{"compound": "amorphous InZnO_x (In/Zn = 1/1)", "system": "Zn atom (bonded to 3 O and 1 H; to 4 O without the defect; 1.64 Å from the defect) at interstitial H (charge -1; as H on metal; nearest metals Zn at 1.6 Å, Zn at 1.6 Å, In at 2.9 Å, In at 2.9 Å and In at 3.2 Å)", "method": "r2SCAN", "remark": "such values missed their lab check; a learned potential made the glass; usually not the lowest form at this charge; includes a lasting rearrangement of the glass; the sign means little, as η is near 1", "quadrupole coupling C_Q of ⁶⁷Zn [MHz]": -12.6, "field-gradient asymmetry η": 0.95}
{"compound": "IrSi", "space_group": "Pnma, No. 62", "system": "free-standing [010] NW (diameter 1.05 nm), 20 atoms/cell, cell formula Ir10Si10", "method": "RPBE on rescaled r²SCAN geometries", "remark": "not checked against measurements", "excess energy over the bulk crystal (0 K) [eV/atom]": 0.740, "excess energy per nominal surface area (0 K) [J/m²]": 2.16}
{"compound": "(0001) surface of β-Si3N4 covered with NH2 (6.0 nm⁻²) and NH (6.0 nm⁻²)", "system": "reaction Ta-N-H* + AlCl3 → Ta-N-AlCl2* + HCl (next cycle's ligand exchange; following N-H* + TaCl5 → N-TaCl4* + HCl and then N-TaCl4* + NH3 → N-TaCl3(NH2)* + HCl and then N-TaCl3(NH2)* + NH3 → N-TaCl2(NH2)2* + HCl and then N-TaCl2(NH2)2* + NH3 → N-TaCl(NH2)3* + HCl and then N-TaCl(NH2)3* + NH3 → N-Ta(NH2)4* + HCl; the grafted Ta is bonded to one NH of the surface), simulation cell of area 1.50 nm²", "method": "r²SCAN+rVV10", "remark": "not checked against measurements", "adsorption energy before reaction (negative if bound) [eV]": -2.81, "reaction energy (from the separated reactants to the separated products) [eV]": -0.74, "reaction energy (from the separated reactants to the separated products, at the best site found) [eV]": -1.29, "reaction energy (from the separated reactants to the adsorbed products, before desorption) [eV]": -2.63, "desorption energy of the gaseous product [eV]": 1.89}
{"compound": "pristine TiN(100)", "system": "C atom (in C9H24N3Zr; bonded to 2 H, N and C; C-N 1.47 Å, C-C 1.52 Å) of the adsorbed product of the step Zr(NEtMe)4 → Zr(NEtMe)3* + NEtMe*, at a coverage of 0.86/nm²", "method": "RPBE ΔSCF on r²SCAN+rVV10 geometries", "remark": "its lab check passed, but had no case like this; the product may have lower forms; the hole is probably overscreened in this small cell", "core-level C 1s binding energy (from the Fermi level, calibrated to one measured line) [eV]": 286.77}
{"compound": "breaking of the silicon-silicon bond in Si(SiH3)F2-SiH3 (a molecular model of silicon) by the F⁻ ion in water", "system": "+1 explicit H2O, [etchant] = 1 M, associative route", "method": "ωB97M-V/SMD//B3LYP-D4", "remark": "this method missed its lab check; with so few waters the separated reactants lie too high, so the etchant seems too reactive", "electronic energy of the reactant complex relative to the separated reactants [kJ/mol]": -10.7, "electronic energy of the first intermediate relative to the separated reactants (adduct) [kJ/mol]": -101.0, "electronic energy of the second intermediate relative to the separated reactants (with the bond broken and a new group on the center) [kJ/mol]": -31.6, "electronic energy of the product complex relative to the separated reactants [kJ/mol]": -214.6}
{"compound": "α-quartz GeO2", "space_group": "P3121", "system": "Hf on Ge's site next to N on O's site, charge +1, spin 1, about C1 symmetry, nucleus: N with 1 Ge at 1.90 Å and 1 Hf at 2.35 Å, part of the defect and with the most spin", "method": "r²SCAN on HSE06 geometries", "remark": "in a test radical the isotropic part was over 25% off the all-electron value", "isotropic ¹⁴N hyperfine coupling a [MHz]": 50.4, "axial ¹⁴N hyperfine coupling b (A∥ = a + 2b) [MHz]": -22.0}
{"compound": "InN (P63mc) at a doping level of 2.0×10²¹ cm⁻³ (6.25% substitution of N by Te)", "system": "periodically repeated neutral dopants, lattice constants fixed at the undoped r2SCAN values, no SOC", "method": "r2SCAN", "remark": "the same calculation in HSE06 missed its lab check", "optical effective mass along c (undoped host with as many electrons in rigid bands) [m_e]": 0.549, "optical effective mass perpendicular to c (undoped host with as many electrons in rigid bands) [m_e]": 0.590}
{"compound": "sinoite (Si2N2O)", "system": "pair made of a substitutional F impurity at the O site and a substitutional Al impurity at the Si site (FO–AlSi), charge -1, spin 1/2, about C1 symmetry, nucleus: N with 3 Si at 1.71 to 1.78 Å, 1.78 Å from the atom with the most spin", "method": "HSE06", "remark": "this charge is never the stable one", "isotropic ¹⁴N hyperfine coupling a [MHz]": 51.7, "axial ¹⁴N hyperfine coupling b (A∥ = a + 2b) [MHz]": 4.59, "quadrupole coupling eQVzz/h of ¹⁴N [MHz]": -2.19, "field-gradient asymmetry η": 0.12, "net spin on the atom (in its Voronoi cell) [electrons]": 0.104, "net s spin on the atom (in its PAW sphere) [electrons]": 0.017}
{"compound": "amorphous In-Ga-Zn oxide (In:Ga:Zn = 2:1:3)", "system": "O atom (bonded to 3 In and 1 Zn at 2.02 to 2.24 Å), defect-free, quenched sample 4", "method": "LAK on r²SCAN geometries", "remark": "such values missed their lab check; a learned potential made the glass", "quadrupole coupling C_Q of ¹⁷O [MHz]": 2.08}
{"compound": "gaseous Te(NEtMe)2", "system": "name: bis(ethylmethylamido)tellurium", "method": "binary-encounter-Bethe (BEB) theory on Hartree-Fock orbitals with an ωB97M-V threshold", "remark": "not checked against measurements", "electron energy at the peak of the ionization cross section [eV]": 72}
{"compound": "RuAl", "space_group": "Pm-3m, No. 221", "system": "F randomly substituted for Ru, 11.8 defects per 100 lattice sites, i.e. 24% of the Ru sublattice", "method": "PBEsol", "remark": "the lattice partly rebuilt itself on relaxing", "density of states at the Fermi level [states/(eV atom)]": 0.63}
{"compound": "HfSiO4", "space_group": "I41/amd", "system": "Si on Hf's site next to a vacancy of O, charge +2", "method": "r2SCAN", "Bader charge of O (one atom 4.9 Å from the defect's centre, the higher in value of 2 sorts there) [e]": -1.44}
{"compound": "interstitial O near the interface of amorphous HfO2 on amorphous Al2O3", "system": "4.9 Å into the amorphous Al2O3 from interface 1, bonded to 2 Al + 1 O at charge 0, bonded to 3 Al at charge -2", "method": "HSE06", "remark": "one site in one model; shallow levels aren't counted; the defect moves or rebonds away from this site; its depth differs with its charge", "stable charge with the Fermi level at the VBM of amorphous HfO2 [e]": 0.00, "stable charge with the Fermi level at the CBM of amorphous HfO2 [e]": -2}
{"compound": "AlN", "system": "substitutional Sn impurity at the Al site (SnAl), charge 0, spin 1/2, about Cs symmetry, nucleus: Al with 4 N at 1.88 to 1.89 Å, 3.06 Å from the atom with the most spin, mean of 2 alike", "method": "DD-PBE0 on HSE06 geometries", "remark": "this charge is never the stable one", "quadrupole coupling eQVzz/h of ²⁷Al [MHz]": -2.11, "net spin on the atom (in its Voronoi cell) [electrons]": 0.002}
{"compound": "reaction AlH3(N(CH3)3)* → AlH3* + N(CH3)3* on Mo(110) precovered with 2.9 (CH3)3CN per nm²", "system": "A = 1.75 nm²", "method": "optB88-vdW//rev-vdW-DF2", "remark": "the same calculation in rev-vdW-DF2 missed its lab check on clean surfaces' barriers; the clean surface was searched harder than the layer; only an estimate, as no saddle converged; the clean surface's cell may differ in width", "energy of the transition state less that on the clean surface, both relative to the gas [eV]": 0.69}
{"compound": "near-interface V_Ga, fully strained (pseudomorphic) Al0.25Ga0.75N on GaN(0001)", "system": "in Al0.25Ga0.75N, 1.6 Å from interface 1 (GaN (0001), Ga face, against Al0.25Ga0.75N), 4 N first neighbours", "method": "TASK", "remark": "one site in one model; the defect moves or rebonds away from this site; the same calculation in HSE06 missed its lab check", "transition level above valence band of GaN (+3/0) [eV]": 0.12}